Simulation summary

* Zn on Zr's site in amorphous Ni50Zr50, mean over sites: r2SCAN (remark: not checked against measurements; a learned potential made the glass; only 1 site gave a value; sites were chosen for an easy hop of the host's atom) impurity–vacancy binding energy with a neighboring V_Zr (positive values mean attraction) -0.15 eV, barrier to jump into a neighbouring Zr vacancy 0.26 eV